{"compound": "Al", "space_group": "Fm-3m", "system": "in tension along [111], other stresses relaxed", "method": "r2SCAN", "remark": "past the first instability in r2SCAN", "bond length d of the most stretched Al–Al pair at a tensile strain of 17.5% [Å]": 3.135, "bond length d of the most stretched Al–Al pair at a tensile strain of 20% [Å]": 3.183, "bond length d of the most stretched Al–Al pair at a tensile strain of 22.5% [Å]": 3.232, "bond length d of the most stretched Al–Al pair at a tensile strain of 25% [Å]": 3.281, "bond length d of the most stretched Al–Al pair at a tensile strain of 27.5% [Å]": 3.330, "bond length d of the most stretched Al–Al pair at a tensile strain of 30% [Å]": 3.380}